Computed values

Calculations on Hf$_2$ZrSnO$_8$ in #25 with GGA-PBEsol yield a theoretical density of 8.679 g/cm3, an average nearest-neighbor distance ⟨d$_{NN}$⟩ of 2.042 angstrom, a length of lattice vector a of 3.546 angstrom, a b of 7.176 angstrom, a c lattice constant of 5.224 angstrom and a mean bond length between the Sn site and its 4 nearest neighbours of 2.043 angstrom.
Calculations on W2V2Se3Te5 in P3m1 with rev-vdW-DF2 yield a theoretical density of 7.973 g/cm3, an average nearest-neighbor distance ⟨d$_{NN}$⟩ of 2.620 angstrom, a length of lattice vector a of 3.465 angstrom, a c lattice constant of 26.93 angstrom and a mean bond length between the V site and its 6 nearest neighbours of 2.603 angstrom.